{"formula": "ordered HfZr0.5Ti0.5CSi", "sg": "Pm, No. 6", "case": "superlattice with 1/1 periodicity", "xc": "r2SCAN meta-GGA", "average distance between Ti and its 2 nearest neighbours [Å]": 2.184, "average distance between Zr and its 2 nearest neighbours [Å]": 2.305}